## Ta₂MnMgSe₆ (P1)
the learned potential PET-OMATPES, at its own relaxed structure and not DFT's results
volume after relaxation with a machine learning potential: 22.77 A^3/atom
MLFF-predicted E_form after MLFF relaxation: -1.013 eV atom⁻¹
energy relative to competing phases from a machine-learning potential at its own optimized geometries: 40 meV per atom

## Pt₅Sr₃Ba (R3m)
the learned potential PET-MAD, at its own relaxed structure and not DFT's results
volume after relaxation with a machine learning potential: 23.25 A^3/atom
MLFF-predicted E_form after MLFF relaxation: -0.689 eV atom⁻¹
energy relative to competing phases from a machine-learning potential at its own optimized geometries: 236 meV per atom